r2SCAN+rVV10 run on OH-terminated α-cristobalite SiO₂(101) with 4.9 single Si-OH groups per nm², loss peak (mostly the O-H stretch of hydrogen-bonded OH bonded to Si; the lower in wavenumber of 2 such) in the infrared difference spectrum (after less before, reacting groups only, field normal to the surface, 20 cm-1 line width) of the step Ta-O-H* + HfCl4 → Ta-O-HfCl3* + HCl (earlier: TaCl5 binds at O-H and loses Cl as HCl, then H2O replaces the grafted group's Cl with OH, releasing HCl (four times)), 1.6 nm² surface cell (remark: not checked against measurements; the product may have lower forms) finished: decrease in IR intensity per cell (single-line equivalent, matched by peak height) = 280 km/mol
r2SCAN+rVV10 run on β-Si3N4(0001) with 6.0 NH2 and 6.0 NH per nm², loss peak (mostly the scissor of NH2 bonded to Si) in the infrared difference spectrum (after less before, reacting groups only, field normal to the surface, 20 cm-1 line width) of the step N-H* + HfCl4 → N-HfCl3* + HCl, 1.5 nm² cell (remark: not checked against measurements; the product may have lower forms) finished: decrease in IR intensity per cell (single-line equivalent, matched by peak height) = 120 km/mol
r2SCAN+rVV10 run on hydroxylated monoclinic HfO2(-111), with 2.3 terminal OH and 2.3 bridging OH per nm², loss peak (mostly the O-H stretch of OH bonded to two Hf) in the infrared difference spectrum (after less before, reacting groups only, field normal to the surface, 20 cm-1 line width) of the step O-H* + RuCp2 → O-Ru(C5H5)* + CpH, 1.3 nm² cell (remark: not checked against measurements; the product may have lower forms) finished: decrease in IR intensity per cell (single-line equivalent, matched by peak height) = 8.2 km/mol
r2SCAN+rVV10 run on dimerized 2×1 (100) surface of Si₀.₅Ge₀.₅ with one hydrogen atom chemisorbed on each dimer atom, loss peak (mostly the Si-H stretch of SiH bonded to three Ge) in the infrared difference spectrum (after less before, reacting groups only, field normal to the surface, 20 cm-1 line width) of the step Si-H* + Hf(NEtMe)4 → Si-Hf(NEtMe)3* + HNEtMe, 1.2 nm² surface cell (remark: not checked against measurements; one random arrangement of the alloy; the product may have lower forms) finished: decrease in IR intensity per cell (single-line equivalent, matched by peak height) = 20 km/mol
r2SCAN+rVV10 run on Si(100)-(2×1), with one OH and one H on each dimer, and every OH on the same side of the row, loss peak (mostly the O-H stretch of hydrogen-bonded OH bonded to Si) in the infrared difference spectrum (after less before, reacting groups only, field normal to the surface, 20 cm-1 line width) of the step O-H* + O-MoO2Cl* → (O)2MoO2* + HCl (earlier: MoO2Cl2 binds at O-H and loses Cl as HCl), 1.2 nm² cell (remark: not checked against measurements; the product may have lower forms) finished: decrease in IR intensity per cell (single-line equivalent, matched by peak height) = 75 km/mol
r2SCAN+rVV10 run on InGaZnO₄ (amorphous, surface OH: 6.9 nm⁻²), loss peak (mostly the O-H stretch of hydrogen-bonded OH bonded to Ga and In) in the infrared difference spectrum (after less before, reacting groups only, field normal to the surface, 20 cm-1 line width) of the step O-MoO2Cl* + H2O → O-MoO2(OH)* + HCl (earlier: MoO2Cl2 binds at O-H and loses Cl as HCl), 1.2 nm² surface cell (remark: not checked against measurements; one small patch, and a learned potential made the glass; the product may have lower forms) finished: decrease in IR intensity per cell (single-line equivalent, matched by peak height) = 86 km/mol
r2SCAN+rVV10 run on clean Mo(110), loss peak (mostly the umbrella of CH3 bonded to O) in the infrared difference spectrum (after less before, reacting groups only, field normal to the surface, 20 cm-1 line width) of the step OMe* → H2C=O* + H* (earlier: OMe is adsorbed alone), 1.1 nm² surface cell (remark: not checked against measurements; the product may have lower forms) finished: decrease in IR intensity per cell (single-line equivalent, matched by peak height) = 3.9 km/mol